DFT results

## pristine Pt(111), reaction MoO2Cl2 → MoO2Cl* + Cl* at a full inhibitor layer of butanethiol (bound by BuSH → C4H9S* + ½ H2; 5.4 per nm²), 1.67 nm² supercell
r²SCAN+rVV10 results
remark: not checked against measurements; from a constrained structure, not a true saddle; the top may be a constrained point on the way into the layer
transition-state level, with the zero of energy at the separated reactants: 0.89 eV
change in transition-state energy due to the inhibitor (inhibited − uninhibited, most favorable site on each): 2.48 eV

## 4H-SiC (space group P63mc), vanadium (V, which isn't a vacancy) on Si's site next to interstitial H, 4H polytype, charge 0, Cs symmetry, atom: the defect's H, with 1 C and 1 V as neighbours
r2SCAN results
ωE (stiffest axis, all other atoms clamped): 2744 cm^-1
ν̃_E (intermediate-stiffness axis, all other atoms fixed): 1262 cm^-1
single-atom vibrational frequency in the softest direction with all other atoms frozen: 569 cm^-1